{"compound": "Al substituting for Ge in plane 2 at the interface of amorphous Ti0.33(Si,Ge)0.67 on Si0.5Ge0.5 (site 4, with 1 Ti, 3 Ge and 1 Si neighbors, sample 4)", "method": "HSE06+SOC", "segregation energy ΔE_seg vs. bulk [eV]": -1.11, "electron barrier height shift [eV]": 0.340}
{"compound": "sample 2 of silicon contacted by amorphous Ti0.33Si0.67 with the Si atom at site 4 of plane 2 (adjacent to 1 Ti and 4 Si) replaced by P", "method": "r²SCAN (VASP, relaxed, cells: 2)", "segregation energy ΔE_seg vs. bulk [eV]": -0.44, "electron barrier height shift [eV]": -0.217, "volume increase due to the dopant [Å^3]": -2.42}
{"compound": "P impurity occupying Si site 1 in atomic plane 1 of an amorphous Ti0.50(Si,Ge)0.50 contact to Si0.5Ge0.5 (sample 3, neighbouring atoms: 1 Ti, 1 Ge and 2 Si)", "method": "r²SCAN (VASP, unrelaxed, cells: 4, k points: 2)", "segregation energy ΔE_seg vs. bulk [eV]": -1.14, "electron barrier height shift [eV]": -0.150}
{"compound": "sample 14 of the contact of amorphous Ti0.50Si0.50 on silicon with Si replaced by B at plane 3, site 4 (4 Si neighbours)", "method": "HSE06+SOC", "segregation energy ΔE_seg vs. bulk [eV]": -0.8, "electron barrier height shift [eV]": 0.352}
{"compound": "sample 1 of the contact of amorphous Mo0.33Si0.67 on silicon with Si replaced by As at plane 4, site 1 (4 Si neighbours)", "method": "r²SCAN (our DFT code, on VASP's structure, k points: 4)", "segregation energy ΔE_seg vs. bulk [eV]": -0.47, "electron barrier height shift [eV]": -0.568}
{"compound": "Sb for Si in plane 1 (site 5, with 4 Ti and 2 Si as neighbours) at a contact of amorphous Ti0.50(Si,Ge)0.50 on Si0.5Ge0.5, wide sample 4", "method": "HSE06+SOC", "segregation energy ΔE_seg vs. bulk [eV]": -0.75, "electron barrier height shift [eV]": -0.007}
{"compound": "sample 2 of Si0.5Ge0.5 contacted by amorphous Ti0.33(Si,Ge)0.67 with the Si atom at site 1 of plane 1 (adjacent to 2 Ge and 2 Si) replaced by As", "method": "HSE06+SOC", "segregation energy ΔE_seg vs. bulk [eV]": -1.07, "electron barrier height shift [eV]": -0.260}
{"compound": "sample 26 of the contact of amorphous Ti0.50Si0.50 on silicon with Si replaced by C at plane 4, site 2 (4 Si neighbours)", "method": "r²SCAN (our DFT code, unrelaxed, k points: 4)", "segregation energy ΔE_seg vs. bulk [eV]": -0.04, "electron barrier height shift [eV]": 0.019}
{"compound": "Ga for Si in plane 1 (site 3, with 2 Ti and 3 Si as neighbours) at a contact of amorphous Ti0.50Si0.50 on Si, sample 15", "method": "r²SCAN (our DFT code, on VASP's structure)", "segregation energy ΔE_seg vs. bulk [eV]": -0.95, "electron barrier height shift [eV]": 0.099}
{"compound": "Ge-site B impurity in the amorphous overlayer of the Ti0.50(Si,Ge)0.50/Si0.5Ge0.5 contact (wide sample #9, site #5, neighbors Ti ×2, Ge ×2, Si ×2)", "method": "r²SCAN (VASP, relaxed, force limit: 0.01)", "segregation energy ΔE_seg vs. bulk [eV]": 0.08, "electron barrier height shift [eV]": 0.012, "volume increase due to the dopant [Å^3]": -11.8}
{"compound": "sample 14 of the contact of amorphous Ti0.50Si0.50 on silicon with Si replaced by Sb at plane 4, site 4 (4 Si neighbours)", "method": "HSE06+SOC", "segregation energy ΔE_seg vs. bulk [eV]": -0.47, "electron barrier height shift [eV]": -0.520}
{"compound": "sample 1 of the contact of amorphous Zr0.50Si0.50 on silicon with Si replaced by Ga at plane 2, site 3 (4 Si neighbours)", "method": "r²SCAN (our DFT code, on VASP's structure, k points: 4)", "segregation energy ΔE_seg vs. bulk [eV]": -0.46, "electron barrier height shift [eV]": 0.254}
{"compound": "wide model 1 of the a-Ti0.50Si0.50/Si interface with Se_Si in plane 5 (site 8, 4 Si in the first shell)", "method": "r²SCAN (our DFT code, on VASP's structure, force limit: 0.01)", "segregation energy ΔE_seg vs. bulk [eV]": -0.22, "electron barrier height shift [eV]": -0.304}
{"compound": "Sn-doped a-Ti0.50Si0.50/Si contact (wide sample 6, dopant on Si site 10 in the film, next to 5 Ti + 3 Si)", "method": "HSE06+SOC", "segregation energy ΔE_seg vs. bulk [eV]": 0.39, "electron barrier height shift [eV]": 0.004}
{"compound": "As for Si in plane 1 (site 2, with 2 Ti and 2 Si as neighbours) at a contact of amorphous Ti0.50Si0.50 on Si, sample 10", "method": "HSE06 (VASP, unrelaxed)", "segregation energy ΔE_seg vs. bulk [eV]": -0.87, "electron barrier height shift [eV]": -0.330}
{"compound": "P for Si in plane 1 (site 4, with 1 Ni and 4 Si as neighbours) at a contact of amorphous Ni0.50Si0.50 on Si, sample 3", "method": "r²SCAN (our DFT code, on VASP's structure)", "segregation energy ΔE_seg vs. bulk [eV]": -0.68, "electron barrier height shift [eV]": -0.321}
{"compound": "S for Ge in plane 3 (site 3, with 1 Ti, 1 Ge and 2 Si as neighbours) at a contact of amorphous Ti0.62(Si,Ge)0.38 on Si0.5Ge0.5, sample 3", "method": "r²SCAN (our DFT code, on VASP's structure)", "segregation energy ΔE_seg vs. bulk [eV]": -2.12, "electron barrier height shift [eV]": -0.440}
{"compound": "sample 14 of the contact of amorphous Ti0.50Si0.50 on silicon with Si replaced by S at plane 2, site 1 (4 Si neighbours)", "method": "r²SCAN (our DFT code, unrelaxed, k points: 2)", "segregation energy ΔE_seg vs. bulk [eV]": -1.37, "electron barrier height shift [eV]": -0.280}
{"compound": "sample 2 of the contact of amorphous Ti0.50Ge0.50 on germanium with Ge replaced by As at plane 3, site 1 (4 Ge neighbours)", "method": "r²SCAN (VASP, unrelaxed)", "segregation energy ΔE_seg vs. bulk [eV]": -0.41, "electron barrier height shift [eV]": -0.516}
{"compound": "sample 3 of the contact of amorphous Mo0.33Si0.67 on silicon with Si replaced by Sn at plane 4, site 1 (4 Si neighbours)", "method": "r²SCAN (VASP, relaxed, force limit: 0.01, spin orbit: False)", "segregation energy ΔE_seg vs. bulk [eV]": 0.26, "electron barrier height shift [eV]": -0.06, "volume increase due to the dopant [Å^3]": 6.60}
{"compound": "Ga substituting for Ge in an amorphous Ti0.50(Si,Ge)0.50 contact film on Si0.5Ge0.5 (sample 3, site 13, 8 Ti and 1 Si neighbors)", "method": "r²SCAN (VASP, relaxed, k points: 4)", "segregation energy ΔE_seg vs. bulk [eV]": -0.12, "electron barrier height shift [eV]": 0.000, "volume increase due to the dopant [Å^3]": -0.182}
{"compound": "P-on-Si substitution with 3 Y and 3 Si neighbours in the film of the a-Y0.33Si0.67-on-Si contact (site 3, sample 4)", "method": "r²SCAN (VASP, relaxed)", "segregation energy ΔE_seg vs. bulk [eV]": -1.12, "electron barrier height shift [eV]": 0.077, "volume increase due to the dopant [Å^3]": 2.53}
{"compound": "B for Si in plane 1 (site 2, with 1 Hf and 3 Si as neighbours) at a contact of amorphous Hf0.50Si0.50 on Si, sample 4", "method": "r²SCAN (our DFT code, unrelaxed, spin orbit: False)", "segregation energy ΔE_seg vs. bulk [eV]": -0.63, "electron barrier height shift [eV]": 0.119}
{"compound": "Al for Si in plane 1 (site 3, with 1 Ti and 3 Si as neighbours) at a contact of amorphous Ti0.33Si0.67 on Si, sample 4", "method": "r²SCAN (our DFT code, on VASP's structure)", "segregation energy ΔE_seg vs. bulk [eV]": -1.12, "electron barrier height shift [eV]": 0.180}